ωB97X-D3(BJ) predicts that the transition state of the gas-phase ligand exchange BBr3 + Al(CH3)2Cl → BBr2Cl + Al(CH3)2Br (singlet path, step 1 of 2) has a B-Br distance (bond that the reaction breaks) of 1.97 Å, a B-Br Mayer bond order (bond that the reaction breaks) of 1.08, a Al-Cl distance (bond that the reaction breaks) of 2.17 Å, a Al-Cl Mayer bond order (bond that the reaction breaks) of 0.91, a B-Cl distance (bond that the reaction forms) of 2.66 Å and a B-Cl Mayer bond order (bond that the reaction forms) of 0.24.